Computed values

- Hf2ZrC2N(10-10) slab in P-3m1, trigonal, 8.4 Å thick layer: DFT (PBEsol) DOS within ~0.2 eV of EF 0.546 states/eV per atom
- Cu3SbS4 in Pmn2_1, orthorhombic, Si dopant on a Cu site (Si_Cu) (site 1 of 2), sublattice concentration 1/12: r2SCAN meta-GGA ΔE_sub -0.07 eV
- intermetallic BaPtAl2(001) slab in Cmcm, orthorhombic, 11.0 Å thick layer: rev-vdW-DF2 workfunction 3.50 eV
- MoGaO4 (molybdenum gallium oxide) in I4_1md, tetragonal, (110)-oriented surface, 6.9 Å thick layer: DFT (PBEsol) magnetic moment 0.08 μB per atom
- In2Ga3As3Sb2 in Cm, Te substituting for As (site 1 of 3), 1 in 9: HSE06 hybrid DFT computed largest energy gap near the Fermi level 0.211 eV, computed energy separation between the highest filled and lowest empty states 0.000 eV
- intermetallic MnRh3Ga2(11-20) slab in P-3m1, trigonal, 4.2 Å thick layer: r2SCAN meta-GGA DOS within ~0.2 eV of EF 0.701 states/eV per atom, spin polarization near the Fermi level 13.95 %, largest on-site spin moment 3.985 Bohr magnetons
- SrCaAuSi3 in Fmmm, neutral Ca-on-Sr antisite, 24-atom cell, from the pure elements: DFT-LDA (remark: doubtful: it includes the strain energy of another functional's geometry) defect formation enthalpy ΔHf 0.14 eV
- Ta3Ga2N in P4132: PET-MAD-S 1.6 (machine-learned potential) isotropic aggregate VP 5.055 km/s, polycrystalline transverse sound velocity 2.933 km/s, θD from elastic constants 400.4 K
- NpOSe in P4/nmm, tetragonal, neutral Se vacancy (V_Se), pure-element reservoirs, 24-atom supercell: r2SCAN meta-GGA defect formation enthalpy ΔHf 0.32 eV
- Ga4Al2PSb3As2 in P1: DFT (PBEsol) excess enthalpy over a mechanical mixture of R3 Ga4Al2PAs5 and R3 Ga4Al2PSb5 16.94 meV atom⁻¹
- Ag2SiSe3(100) slab in Cmc2_1, orthorhombic, 6.0 Å thick layer: SevenNet-l3i5 (machine-learned potential) E_surf 0.07 J/m²
- KNaSn2Cl6 (potassium sodium tin chloride) in R3, rhombohedral: HSE06 hybrid DFT computed largest energy gap near the Fermi level 3.380 eV, computed energy separation between the highest filled and lowest empty states 3.380 eV
- plutonium(III) oxybromide(100) slab in P4/nmm, tetragonal, 8.1 Å thick layer: optPBE-vdW largest on-site spin moment 5.017 Bohr magnetons
- intermetallic VNi2Ga(110) slab in P4/mmm, tetragonal, 7.4 Å thick layer: r2SCAN meta-GGA average nearest-neighbor distance 2.415 Å, extent of the slab's atomic coordinates along the surface normal 6.213 Å, smallest interatomic separation 2.349 Å
- chlorothiodithiazyl chloride in P2_1, monoclinic: HSE06+D3 electron band mass 1.43 m_e
- Cd8SSeTe6 in Cm, monoclinic, neutral Cd antisite on the Te site (Cd_Te) (site 6 of 6), pure-element reservoirs, 32-atom supercell: r2SCAN+SOC (remark: doubtful: it includes the strain energy of another functional's geometry) defect formation enthalpy ΔHf 3.08 eV
- intermetallic Ir2AuZn4 in Cmmm, orthorhombic, Ga dopant on a Zn site (Ga_Zn) (11-fold site), sublattice concentration 1/16: r2SCAN+SOC DOS within ~0.4 eV of EF 0.281 states/eV per atom
- Fe2CoPt in I-4m2, neutral Fe-on-Pt antisite, 36-atom cell: r2SCAN meta-GGA (remark: doubtful) M_tot per cell 76.54 Bohr magnetons
- intermetallic Zr5Zn4Ga(110) slab in P4/mmm, tetragonal, 8.7 Å thick layer: DFT (PBEsol) E_surf 1.74 J/m²
- HfPo in P63/mmc, (11-20) surface, 9.3 Å film: MS-PBEl workfunction 3.58 eV
- intermetallic HfZrRe4 in P6_3mc, hexagonal: PET-MAD-S 1.6 (machine-learned potential) bulk modulus 159 GPa
- Ba3Ga4Si2 (barium gallium silicide) in C2/m, monoclinic, (110)-oriented surface, 4.0 Å thick layer: DFT (PBEsol) (remark: doubtful: the average over energy may be far from the value at the Fermi level itself, and can even change the other way) DOS within ~0.2 eV of EF 0.600 states/eV per atom
- InAl3P2Sb2 in Cm, monoclinic: rSCAN electron band mass 0.14 m_e
- intermetallic Ba3Ag2 in R-3, rhombohedral, Cs dopant on a Ba site (Cs_Ba) (14-fold site), sublattice concentration 1/18: r2SCAN meta-GGA ΔE_sub 0.67 eV
- intermetallic CaLa2Pd(100) slab in Pnma, orthorhombic, 11.1 Å thick layer: DFT (PBEsol) E_surf 0.90 J/m²
- LaC8 (lanthanum carbide) in P6/mmm, hexagonal, (10-11)-oriented surface, 9.5 Å thick layer: HSEsol workfunction 1.82 eV
- Mg2CdHgTe4 (magnesium cadmium mercury telluride) in I-4, tetragonal, I dopant on a Te site (I_Te), sublattice concentration 1/16: PET-OMat-S (machine-learned potential) ΔE_sub -0.04 eV
- MnSn2O2Cl2 in C2/m, monoclinic, 2D sheet, thickness 1 layer: rVV10 (remark: not the ground state) magnetic moment 0.71 μB per atom
- intermetallic MnFe2Ni(11-20) slab in P-6m2, hexagonal, 3.7 Å thick layer: DFT (PBEsol) (remark: doubtful: the cells may differ in a second way, such as a distortion that only some of them made, so their differences needn't come from the stated change) magnetic moment 2.02 μB per atom
- fluorite-type PtSn2, Ir dopant on a Pt site (Ir_Pt), sublattice concentration 1/8: vdW-DF3-opt1 (remark: doubtful) DOS within ~0.4 eV of EF 0.334 states/eV per atom
- BaSrPtO3 (barium strontium platinum oxide) in C2/m, monoclinic, (100)-oriented surface, 12.9 Å thick layer: HSE06 hybrid DFT ionization potential (IP) 2.92 eV
- Hf3TiS8 (hafnium titanium sulfide) in R-3m, rhombohedral: DFT-LDA (remark: doubtful: it includes the strain energy of another functional's geometry) ΔHf -1.62 eV/atom